{"formula": "α-cristobalite SiO2(101) with a single-silanol density of 4.9 nm⁻²", "case": "band of the bend of CH bonded to two O (mixed with the O-C stretch of CH bonded to two O; the higher in wavenumber of 2 such; one mode per cell) at the reacting site after the step O-HfCl3* + HCOOH → O-HfCl2(O2CH)* + HCl (earlier: HfCl4 binds at O-H and loses Cl as HCl), supercell cross-section 1.6 nm²", "xc": "DFT (PBEsol)", "remark": "not checked against measurements; another conformer than in r2SCAN+rVV10; the product may have lower forms", "IR intensity per cell with the field normal to the surface [km/mol]": 36}